PBE run on Rh/Rh(100) at 750 K and 25 ML/s finished: activation energy for terrace diffusion = 0.912 eV, barrier for diffusion down a step = 1.21 eV
VASP (PBE) run on Ag on Ag(100) at +2% strain, at 272 K and 0.1 ML/s finished: activation energy for terrace diffusion = 0.470 eV, barrier for diffusion down a step = 0.600 eV, log10 of the island density in cm⁻² = 12.52, proportion of seed left uncovered after 1 monolayers = 31.1 %, atoms entering the seed layer via the exchange mechanism = 0.0 %
VASP (PBE) run on Pd/Pd(100) at 390 K and 0.3 ML/s finished: activation energy for terrace diffusion = 0.737 eV, barrier for diffusion down a step = 0.901 eV, log10 of the island density in cm⁻² = 12.94, proportion of seed left uncovered after 1 monolayers = 29.8 %, atoms entering the seed layer via the exchange mechanism = 0.0 %
VASP (PBE) run on Pd overlayer formed on Rh(100) at T = 450 K and F = 0.05 ML s⁻¹ finished: activation energy for terrace diffusion = 0.694 eV, log10 of the island density in cm⁻² = 11.99, proportion of seed left uncovered after 1 monolayers = 7.76 %, atoms entering the seed layer via the exchange mechanism = 0.0 %
PBE run on Cu on Cu(100), at 355 K and 0.3 ML/s finished: activation energy for terrace diffusion = 0.553 eV
VASP (PBE) run on Au on Pd(100), at 330 K and 0.002 ML/s finished: activation energy for terrace diffusion = 0.601 eV, barrier for diffusion down a step = 0.497 eV, log10 of the island density in cm⁻² = 12.14, proportion of seed left uncovered after 1 monolayers = 1.14 %, atoms entering the seed layer via the exchange mechanism = 0.0 %